First-principles data

We ran hybrid DFT (HSE06) on interstitial Cu in α-Al2O3 (R-3c) (net spin 1 μB at charge +2 and 0 μB at charge +1) (remark: such energies were too low in their lab check) and found that its vertical luminescence energy for conduction-band electron capture, initial defect charge +2 is 3.77 eV, its vertical defect-to-conduction-band transition energy, initial charge +1 is 6.74 eV, its classical (Franck-Condon) emission energy for radiative hole capture at charge +1 is 1.37 eV and its Franck-Condon photoionization energy for hole release from charge +2 is 4.34 eV. We ran r²SCAN-D4//rev-vdW-DF2 on solid Pd(C9H5F5NO)2 (C9H5F5NO has SMILES [O-]C(=Cc1ccccn1)C(F)(F)C(F)(F)F) (molecular crystal, space group P21/c, 2 formula units per primitive cell) (remark: the same calculation in rev-vdW-DF2 missed its lab check on differences between like compounds; melting and decomposition are ignored; this method overstates metal-organics' vapor pressures, on average over tenfold) and found that its log10 of the vapor pressure in Pa at 25 °C is -7.4, its log10 of the vapor pressure in Pa at 150 °C is 0.4, its log10 of the vapor pressure in Pa at 200 °C is 2.3, its log10 of the vapor pressure in Pa at 250 °C is 3.8 and its equilibrium sublimation temperature at p = 1 Torr is 469 K. We ran hybrid DFT (HSE06) on O_i near the a-SiO<sub>2</sub>/a-InGaZnO<sub>4</sub> interface (amorphous InGaZnO<sub>4</sub> layer, 3.7 Å away from interface 1, bonded to 1 oxygen when the charge is +2, and to 2 gallium and 1 indium when it is -2) (remark: one site in one model; a metastable level; the glass itself may hold the carrier; the defect moves or rebonds away from this site; its depth differs with its charge; this method missed its lab check; includes rebonding) and found that its mass-weighted distortion ΔQ (0/-1) is 6.1 amu^½ Å. When an H atom (of a hydroxyl; nearest O at 0.979 and 1.89 Å; its O has Ga at 2.00 Å (which has 6 O), In at 2.14 Å (6 O)) at interstitial H (charge +1; as a hydroxyl; nearest metals Ga at 2.5 Å, In at 2.5 Å, Ga at 2.7 Å, In at 2.7 Å and Ga at 3.0 Å) in amorphous In-Ga oxide (In:Ga = 3:1) is calculated with LAK on r²SCAN geometries (remark: such values missed their lab check, which had only other elements; a learned potential made the glass; includes a lasting rearrangement of the glass), the ²H NMR quadrupolar coupling parameter C_Q is 0.248 MHz and the EFG tensor asymmetry is 0.10. We ran r²SCAN on HSE06 geometries on Ta<sub>Hf</sub>-H<sub>i</sub> in hafnium oxide HfO<sub>2</sub> (Pca2<sub>1</sub>) (spin-1/2 center with charge -1 and roughly C1 symmetry) (remark: the electron may be partly the host's own) and found that its total net spin on hydrogen atoms is 0.05 electrons, its total net spin on hafnium atoms is 0.08 electrons, its total net spin on oxygen atoms is 0.23 electrons and its total net spin on tantalum atoms is 0.65 electrons. We ran rev-vdW-DF2 on the band of the rock of CH3 bonded to three Ru (2 modes per cell) at the reacting site after the step NMe2* → NMe* + CH3* (earlier: NMe2 is adsorbed alone) on pristine Ru(0001) (1.0 nm² per periodic cell) (remark: such values missed their lab check in r2SCAN+rVV10; the product may have lower forms) and found that its harmonic vibrational frequency (intensity-weighted average) is 454 cm-1. We ran r²SCAN with semicore states on an O atom (bonded to 3 Ga at 1.86 to 1.90 Å) in amorphous Ga2O3 (defect-free, quenched sample 5) (remark: such values missed their lab check; a learned potential made the glass) and found that its nuclear quadrupole coupling constant C_Q of ¹⁷O is 6.85 MHz. When the band of the S-H stretch of SH bonded to three Mo (one mode per cell) at the reacting site after the step H2S → SH* + H* (H2S dissociates at a bond to H) on O/Mo(110) (2×1), 0.5 ML in threefold hollow sites (1.1 nm² per periodic cell) is calculated with DFT-PBEsol (remark: the product may have lower forms), the mean bond distance of the stretching bonds is 1.379 angstrom. We ran HSE06 + a hydrogenic model with r²SCAN's band mass on Ag<sub>i</sub> in gallium aluminum arsenide Ga<sub>7</sub>AlAs<sub>8</sub> (F-43m) (chemically ordered alloy) (remark: a lower state may be missing; spin-orbit coupling matters here, and is left out; less sure for a partly filled d or f shell; this method missed its lab check) and found that its (+1/0) donor level above the valence band is 1.48 eV and its (+1/0) donor level below the conduction band is 0.00 eV. When the band of the bend of CH bonded to two C and Ru (the 5th highest in wavenumber of 6 such; 2 modes per cell) at the reacting site after the step RuCp2 → Ru(C5H5)* + C5H5* on bare Ir(111) (1.0 nm² cell) is calculated with r²SCAN+rVV10 (remark: such values missed their lab check in r2SCAN+rVV10; the product may have lower forms), the harmonic vibrational frequency (intensity-weighted average) is 891 cm-1. We ran r²SCAN+rVV10 on rescaled rev-vdW-DF2 geometries on Sc substituting for one Ni atom at a depth of 0.3 Å in Ni/Si-terminated NiSi(111) (shortest axis b, longest axis c, scandium relaxes out of the lattice site) (remark: the same calculation in rev-vdW-DF2 missed its lab check on pure metals; a host atom moved far off its site) and found that its energy to replace one nickel atom with scandium, using solid scandium and ferromagnetic solid nickel as reservoirs is -0.25 eV. When the etch step (*Ge)GeF3 + Br2(g) → *GeBr + GeBrF3(g) (Br2 breaking the last Ge-Ge back bond; once the site has reacted with 2 F2) on Ge(111) with one F bonded to every outermost Ge atom (1.25 nm² slab cell) is calculated with rev-vdW-DF2//r²SCAN+rVV10 (remark: not checked against measurements; an adsorbed atom starts beneath the surface), the adsorption energy of the reactant in the initial state, negative when bound is -0.24 eV and the ΔE<sub>r</sub> from isolated reactants to desorbed products is -1.61 eV.